Simulation summary

Q: What does MACE-MPA-0 (machine-learned potential) give for TaNb5Co4Cu2 (I4/mmm)?
A: The formation energy is -0.04 eV atom⁻¹.

Task: estimate the HSE06 result for the point defect V_Hf⁰ (site 2 of 2) in Hf2ZrN2 (R3m) (35-atom cell) (remark: doubtful: the average over energy may be far from the value at the Fermi level itself, and can even change the other way).
Answer: density of states within about 0.4 eV of the Fermi energy 0.367 states/eV per atom

Q: What does HSE12s give for the (001) surface of FePt2 (I4/mmm) (11.3 Å film) (remark: doubtful)?
A: The work function φ is 5.27 eV.

Q: What does r²SCAN+SOC give for the (10-10) surface of YPd2ZnGa2 (P-3m1) (11.0 Å film)?
A: The density of states within about 0.2 eV of the Fermi energy is 0.513 states/eV per atom.

Q: What does r²SCAN give for the (100) surface of Cs2RbMnO4 (Imm2) (6.3 Å film)?
A: The net spin moment is 0.25 μB per atom.

Task: estimate the GGA-PBEsol result for the (100) surface of Mg4CuZn (I422) (9.8 Å film).
Answer: γ_surf 1.05 J/m2

Q: What does HSE12s give for Hf3ZrO (Pm-3m)?
A: The density of states within about 0.4 eV of the Fermi energy is 0.577 states/eV per atom.

Task: estimate the SevenNet-l3i5 (machine-learned potential) result for the point defect Mg_Cu⁰ in CaMg2Cu2 (C2/m) (45-atom cell, from the pure elements).
Answer: energy of formation 0.67 eV

Task: estimate the GGA-PBEsol result for the point defect Hg_In in Pt7In (Fm-3m) (1 in 4).
Answer: density of states within about 0.4 eV of the Fermi energy 1.014 states/eV per atom

Q: What does HSE06 give for calcium indate (Cmcm)?
A: The density is 6.276 g/cc, the average nearest-neighbour interatomic distance is 2.164 Å, the a-axis length is 3.199 Å, the b lattice parameter is 10.56 Å, the c-axis lattice parameter is 10.46 Å and the average distance between In and its 6 nearest neighbours is 2.199 Å.

Q: What does TM give for the point defect N_i⁰ in CaLaN4 (C2) (24-atom cell, from the pure elements) (remark: doubtful: it includes the strain energy of another functional's geometry)?
A: The energy of formation is 1.60 eV.

Q: What does r²SCAN give for Hf9InGa26 (I-4m2)?
A: The a-axis length is 11.61 Å and the c-axis lattice parameter is 9.078 Å.

Q: What does vdW-DF3-opt2 give for Sc4InSnC2 (P-6m2) (remark: doubtful: it includes the strain energy of another functional's geometry)?
A: The formation energy is -0.71 eV atom⁻¹.

Task: estimate the GGA-PBEsol result for the point defect Ru_Nb⁰ (next to 4 Nb and 4 Ru) in Nb3Ru (P4/mmm) (32-atom cell, Ru-rich).
Answer: energy of formation 0.54 eV

Q: What does HLE16 give for the (010) surface of CdZnO2 (Pna21) (13.7 Å film)?
A: The electron affinity χ is 4.89 eV.

Task: estimate the PET-OMat-S (machine-learned potential) result for the (010) surface of Y2CrMoCSi2 (Cm) (5.6 Å film).
Answer: γ_surf 1.95 J/m2